First-principles data

* NaBa₃TaS₆ (R-3c): r2SCAN+rVV10 electron mass (in the ab plane) 1.2 m_e, electron mass (along c) 0.70 m_e
* GdNbO4 (P2/c): r2SCAN quadrupole coupling size (Nb) 92.7 MHz, highest NQR line (Nb) 15.4 MHz
* La₂RhIr (Amm2): r2SCAN shear modulus 21.1 GPa, Young's modulus 58.5 GPa, Poisson ratio 0.39, density 10 g/cm³, hydrostatic bulk modulus 86.1 GPa, universal anisotropy index 0.80
* Ca3LaPt8 (R3m): r2SCAN absorption of a small sphere in water (400 to 700 nm) 18 μm²/μm³, absorption of a small sphere in water (700 to 1350 nm) 5.0 μm²/μm³
* BaGdCuSe₂S (Cmcm): r2SCAN+rVV10 electrons per atom (filled shells, Ba 5p) 6.0, band centre from the valence band top (filled shells, Ba 5p) -12.88 eV, electrons per atom (filled shells, Gd 5d) 2.0, electrons per atom (filled shells, Gd 4f) 7.1, band centre from the valence band top (filled shells, Gd 4f) -4.73 eV, electrons per atom (filled shells, Cu 3d) 9.8
* TaV₃Ru₆ (P2₁/m): r2SCAN volume 13.9 Å³ per atom
* Y₅Si₂Bi (I4/mcm): r2SCAN field gradient Vzz (Si) 1.30 ×10²¹ V/m², field gradient's asymmetry (Si) 0.89, field gradient Vzz (Bi) 3.92 ×10²¹ V/m², field gradient's asymmetry (Bi) 0.00, quadrupole coupling size (Bi) 40.0 MHz, highest NQR line (Bi) 6.67 MHz
* C₂₆H₁₈N₈O₆ (P-1): r2SCAN + spin-orbit coupling valence spin splitting 0.00 meV, valence spin splitting coefficient α 0.00 eV Å, conduction spin splitting 0.00 meV, conduction spin splitting coefficient α 0.00 eV Å
* Ba2CaPt2 (Immm): r2SCAN (remark: elastically unstable) elastic constant (C11) 70.4 GPa, elastic constant (C12) 37.8 GPa, elastic constant (C13) 28.4 GPa, elastic constant (C22) 74.9 GPa, elastic constant (C23) 11.5 GPa, elastic constant (C33) 37.6 GPa
* IrS₄ (P2₁/c): r2SCAN+rVV10 elastic constant (C11) 46.8 GPa, elastic constant (C12) 29.1 GPa, elastic constant (C13) 42.9 GPa, elastic constant (C22) 164 GPa, elastic constant (C23) 44.6 GPa, elastic constant (C33) 108 GPa
* Rb₃PuO₄(OH)₂·H₂O (P2₁/c): r2SCAN elastic constant (C11) 38.9 GPa, elastic constant (C12) 16.3 GPa, elastic constant (C13) 22.0 GPa, elastic constant (C22) 47.2 GPa, elastic constant (C23) 25.8 GPa, elastic constant (C33) 50.9 GPa
* Sc4HfIn5 (P4/mmm): r2SCAN electrons per atom (filled shells, Sc 3d) 1.9, band centre from the Fermi level (filled shells, Sc 3d) -1.42 eV, electrons per atom (filled shells, Hf 5d) 3.1, band centre from the Fermi level (filled shells, Hf 5d) -1.78 eV, electrons per atom (filled shells, In 5s) 1.1, band centre from the Fermi level (filled shells, In 5s) -6.01 eV